{"formula": "wurtzite-type AlN with lithium substituted on 8.33% and titanium on 16.7% of the cation sites", "case": "stress-free, one quasi-random Al36Ti8Li4N48 cell", "xc": "DFT (r2SCAN)", "remark": "the same calculation in r2SCAN+rVV10 missed its lab check", "piezoelectric coupling coefficient kt^2 [%]": 11.7}
{"formula": "wurtzite polymorph of Zn₀.₆₇Mg₀.₃₃O with S substituting for 2.08 of every 100 anions", "case": "stress-free, one quasi-random Zn32Mg16O47S cell", "xc": "DFT (r2SCAN)", "remark": "not checked against measurements", "piezoelectric coupling coefficient kt^2 [%]": 11.9}
{"formula": "wurtzite ZnO with Cd on 50% of the cation sites", "case": "stress-free, one quasi-random Zn24Cd24O48 cell", "xc": "r²SCAN+rVV10", "remark": "not checked against measurements; the gap is narrow, which makes responses unsure", "piezoelectric coupling coefficient kt^2 [%]": 15.0}
{"formula": "wurtzite-type AlN with gadolinium substituted on 8.33% of the cation sites", "case": "(0001) film at 0% biaxial strain, one quasi-random Al44Gd4N48 cell", "xc": "r²SCAN+rVV10", "remark": "this method missed its lab check", "piezoelectric coupling coefficient kt^2 [%]": 7.9}
{"formula": "w-Al₀.₇₅Sc₀.₂₅N with 6.25% Zr and 2.08% compensating vacancies on the cation sublattice", "case": "(0001) film at +3% biaxial strain, one quasi-random Al32Sc12Zr3N48 cell", "xc": "DFT (PBEsol)", "remark": "the same calculation in r2SCAN+rVV10 missed its lab check; linear only in small fields; functionals disagree widely", "piezoelectric coupling coefficient kt^2 [%]": 38.5}
{"formula": "wurtzite-type GaN with gadolinium substituted on 8.33% of the cation sites", "case": "(0001) film at -2% biaxial strain, one quasi-random Ga44Gd4N48 cell", "xc": "DFT (r2SCAN)", "remark": "not checked against measurements", "piezoelectric coupling coefficient kt^2 [%]": 1.1}
{"formula": "wurtzite-type ZnO with lithium substituted on 25% and boron on 25% of the cation sites", "case": "stress-free, one quasi-random Zn24Li12B12O48 cell", "xc": "DFT (LDA)", "remark": "not checked against measurements", "piezoelectric coupling coefficient kt^2 [%]": 4.3}
{"formula": "wurtzite Zn₀.₆₇Mg₀.₃₃O:Na (4.17% of cation sites) with compensating O vacancies (2.08% of O sites)", "case": "stress-free, one quasi-random Zn30Mg16Na2O47 cell", "xc": "r²SCAN+rVV10", "remark": "not checked against measurements", "piezoelectric coupling coefficient kt^2 [%]": 15.9}
{"formula": "wurtzite-type GaN with magnesium substituted on 16.7% and hafnium on 16.7% of the cation sites", "case": "(0001) film at +2% biaxial strain, one quasi-random Ga32Mg8Hf8N48 cell", "xc": "DFT (r2SCAN)", "remark": "not checked against measurements", "piezoelectric coupling coefficient kt^2 [%]": 16.1}
{"formula": "wurtzite-type GaN with magnesium substituted on 16.7% and zirconium on 16.7% of the cation sites", "case": "stress-free, one quasi-random Ga32Mg8Zr8N48 cell", "xc": "DFT (LDA)", "remark": "not checked against measurements", "piezoelectric coupling coefficient kt^2 [%]": 11.4}
{"formula": "wurtzite-type Al₀.₇₅Sc₀.₂₅N with lanthanum substituted on 8.33% of the cation sites", "case": "(0001) film at -3% biaxial strain, one quasi-random Al32Sc12La4N48 cell", "xc": "DFT (PBEsol)", "remark": "the same calculation in r2SCAN+rVV10 missed its lab check", "piezoelectric coupling coefficient kt^2 [%]": 9.3}
{"formula": "wurtzite GaN with Sc on 45.8% of the cation sites", "case": "stress-free, one quasi-random Ga26Sc22N48 cell", "xc": "DFT (LDA)", "remark": "not checked against measurements", "piezoelectric coupling coefficient kt^2 [%]": 20.1}
{"formula": "wurtzite GaN with Zn on 4.17% of the cation sites and O on 4.17% of the anion sites", "case": "stress-free, one quasi-random Ga46Zn2N46O2 cell", "xc": "DFT (r2SCAN)", "remark": "not checked against measurements", "piezoelectric coupling coefficient kt^2 [%]": 1.5}
{"formula": "wurtzite AlN with Zn on 25% of the cation sites and Sn on 25% of the cation sites", "case": "stress-free, one quasi-random Al24Zn12Sn12N48 cell", "xc": "DFT (r2SCAN)", "remark": "the same calculation in r2SCAN+rVV10 missed its lab check", "piezoelectric coupling coefficient kt^2 [%]": 4.8}
{"formula": "wurtzite AlN with Y on 8.33% of the cation sites, with the dopants filling whole columns along c", "case": "stress-free, Al44Y4N48 cell", "xc": "DFT (r2SCAN)", "remark": "the same calculation in r2SCAN+rVV10 missed its lab check", "piezoelectric coupling coefficient kt^2 [%]": 6.6}
{"formula": "wurtzite-type Al₀.₆₇Sc₀.₃₃N with indium substituted on 4.17% of the cation sites", "case": "stress-free, one quasi-random Al30Sc16In2N48 cell", "xc": "DFT (r2SCAN)", "remark": "the same calculation in r2SCAN+rVV10 missed its lab check", "piezoelectric coupling coefficient kt^2 [%]": 18.8}
{"formula": "wurtzite GaN with Y on 16.7% of the cation sites", "case": "(0001) film at 0% biaxial strain, one quasi-random Ga40Y8N48 cell", "xc": "DFT (r2SCAN)", "remark": "not checked against measurements", "piezoelectric coupling coefficient kt^2 [%]": 5.0}
{"formula": "wurtzite-type GaN with calcium substituted on 8.33% and titanium on 8.33% of the cation sites", "case": "(0001) film at -2% biaxial strain, one quasi-random Ga40Ca4Ti4N48 cell", "xc": "DFT (r2SCAN)", "remark": "not checked against measurements", "piezoelectric coupling coefficient kt^2 [%]": 1.7}
{"formula": "wurtzite-type AlN with gallium substituted on 8.33% and yttrium on 8.33% of the cation sites", "case": "stress-free, one quasi-random Al40Ga4Y4N48 cell", "xc": "DFT (r2SCAN)", "remark": "the same calculation in r2SCAN+rVV10 missed its lab check", "piezoelectric coupling coefficient kt^2 [%]": 7.0}
{"formula": "wurtzite Al0.67Sc0.33N with Y on 8.33% of the cation sites", "case": "stress-free, one quasi-random Al28Sc16Y4N48 cell", "xc": "DFT (PBEsol)", "remark": "the same calculation in r2SCAN+rVV10 missed its lab check", "piezoelectric coupling coefficient kt^2 [%]": 25.4}
{"formula": "wurtzite GaN with Zn on 2.08% of the cation sites and O on 2.08% of the anion sites", "case": "stress-free, one quasi-random Ga47ZnN47O cell", "xc": "DFT (r2SCAN)", "remark": "not checked against measurements", "piezoelectric coupling coefficient kt^2 [%]": 1.4}
{"formula": "wurtzite GaN with Mg on 12.5% of the cation sites and Zr on 12.5% of the cation sites", "case": "stress-free, one quasi-random Ga36Mg6Zr6N48 cell", "xc": "r²SCAN+rVV10", "remark": "not checked against measurements", "piezoelectric coupling coefficient kt^2 [%]": 8.6}
{"formula": "wurtzite GaN with Sc on 25% of the cation sites", "case": "(0001) film at +2% biaxial strain, one quasi-random Ga36Sc12N48 cell", "xc": "DFT (PBEsol)", "remark": "not checked against measurements", "piezoelectric coupling coefficient kt^2 [%]": 13.5}
{"formula": "wurtzite GaN with Sb on 8.33% of the cation sites", "case": "stress-free, one quasi-random Ga44Sb4N48 cell", "xc": "hybrid DFT (HSE06)", "remark": "not checked against measurements", "piezoelectric coupling coefficient kt^2 [%]": 0.1}
{"formula": "wurtzite AlN with Be on 4.17% of the cation sites and O on 4.17% of the anion sites", "case": "stress-free, one quasi-random Al46Be2N46O2 cell", "xc": "DFT (r2SCAN)", "remark": "the same calculation in r2SCAN+rVV10 missed its lab check", "piezoelectric coupling coefficient kt^2 [%]": 6.7}
{"formula": "wurtzite Al0.67Sc0.33N with Lu on 4.17% of the cation sites", "case": "stress-free, one quasi-random Al30Sc16Lu2N48 cell", "xc": "DFT (LDA)", "remark": "the same calculation in r2SCAN+rVV10 missed its lab check", "piezoelectric coupling coefficient kt^2 [%]": 29.3}
{"formula": "wurtzite AlN with Sr on 8.33% of the cation sites and Zr on 8.33% of the cation sites", "case": "stress-free, one quasi-random Al40Sr4Zr4N48 cell", "xc": "DFT (LDA)", "remark": "the same calculation in r2SCAN+rVV10 missed its lab check", "piezoelectric coupling coefficient kt^2 [%]": 8.3}
{"formula": "wurtzite-type GaN with scandium substituted on 41.7% of the cation sites", "case": "stress-free, one quasi-random Ga28Sc20N48 cell", "xc": "DFT (r2SCAN)", "remark": "not checked against measurements", "piezoelectric coupling coefficient kt^2 [%]": 12.1}
{"formula": "wurtzite-type ZnO with sodium substituted on 4.17% and yttrium on 4.17% of the cation sites", "case": "stress-free, one quasi-random Zn44Na2Y2O48 cell", "xc": "hybrid DFT (HSE06)", "remark": "not checked against measurements", "piezoelectric coupling coefficient kt^2 [%]": 10.8}
{"formula": "wurtzite-type AlN with indium substituted on 8.33% of the cation sites", "case": "(0001) film at -2% biaxial strain, one quasi-random Al44In4N48 cell", "xc": "DFT (PBEsol)", "remark": "the same calculation in r2SCAN+rVV10 missed its lab check", "piezoelectric coupling coefficient kt^2 [%]": 3.7}
{"formula": "wurtzite Al0.67Sc0.33N with Si on 2.08% of the cation sites and C on 2.08% of the anion sites", "case": "stress-free, one quasi-random Al31Sc16SiCN47 cell", "xc": "DFT (LDA)", "remark": "the same calculation in r2SCAN+rVV10 missed its lab check", "piezoelectric coupling coefficient kt^2 [%]": 26.0}
{"formula": "wurtzite-type Al₀.₆₇Sc₀.₃₃N with boron substituted on 16.7% of the cation sites", "case": "(0001) film at -3% biaxial strain, one quasi-random Al24Sc16B8N48 cell", "xc": "DFT (LDA)", "remark": "the same calculation in r2SCAN+rVV10 missed its lab check", "piezoelectric coupling coefficient kt^2 [%]": 7.6}